Computed values

compound	space group	case	theory	remark	result	measured
Co$_{9}$Ag$_{2}$Cu	Pm	-	DFT-PBEsol	-	net moment 1.2 μB/atom	-
MoCo	P4/mmm	-	DFT-PBE	without LO-TO splitting	top optical phonon 230 cm-1	-
LiZnAuSn	F$\bar{4}$3m	-	DFT-PBEsol	-	lowest optical phonon at the zone centre (negative if imaginary) 94.49 cm⁻¹	-
tetragonal rutile tin dioxide	-	-	PBE0	-	calculated band gap 3.7 eV	band gap = 3.47 eV (298 K)
TiC$_{3}$O$_{8}$	C2	-	DFT-r2SCAN	-	density 3.301 g/cm³; mean distance to the nearest neighbour 1.414 Å; lattice constant a 5.780 Å; lattice constant b 5.806 Å; lattice constant c 6.355 Å; β of the conventional cell 91.43 °	-
RuCoAl$_{2}$	P4/mmm	-	DFT-PBEsol	-	density of states within about 0.2 eV of the Fermi level 0.568 states/eV per atom; mean Fermi velocity 3.799 10⁵ m/s	-
Sc$_{2}$InGaO$_{6}$	R3	under uniaxial strain of +3% in the [1$\bar{1}$00] direction	DFT-PBEsol	-	lowest optical phonon at the zone centre (negative if imaginary) 144.3 cm⁻¹; mean electronic relative permittivity 4.809; long-wavelength refractive index (mean over directions) 2.193	-
Ba$_{4}$Zr$_{3}$SnO$_{12}$	P4/mmm	-	DFT-r2SCAN	-	mean electron mass 0.59 m_e	-
Cd$_{2}$PI	P3m1	-	DFT-PBE	-	energy of formation -0.3 eV/atom	-
ScNi$_{2}$Si$_{2}$	I4/mmm	-	DFT-PBEsol	-	lattice constant a 3.774 Å; lattice constant c 9.527 Å; density 5.349 g/cm³; mean distance to the nearest neighbour 2.382 Å	a = 3.806, c = 9.579 Å (tetragonal)
aluminum arsenide	Fm$\bar{3}$m	cell parameters taken from AlP	DFT-PBEsol	-	density of states within about 0.2 eV of the Fermi level 0.324 states/eV per atom; mean Fermi velocity 7.872 10⁵ m/s	-
SrAl$_{2}$SnO$_{6}$	R32	-	MACE-MPA-0+D3(BJ) (machine-learned potential)	-	volume 11 Å³/atom	-